Computed values

According to DFT (r2SCAN), a Ga atom (bonded to 4 O; to 5 O without the defect; 3.41 Å from the defect) at interstitial H (charge +1; as a hydroxyl; nearest metals Ga at 2.4 Å, Ga at 2.6 Å, Ga at 2.9 Å, Ga at 2.9 Å and In at 3.1 Å) in amorphous In-Ga oxide (In:Ga = 1:5) (remark: not checked against measurements; a learned potential made the glass; includes a lasting rearrangement of the glass; without the cell's charged background, about 0.2 eV higher per unit of positive charge; with the core hole its sign may differ) has an initial-state Ga 1s binding-energy shift (relative to its element's mean in the defect-free film) of -0.34 eV and an initial-state Ga 1s binding-energy shift (relative to the same atom without the defect) of 0.16 eV.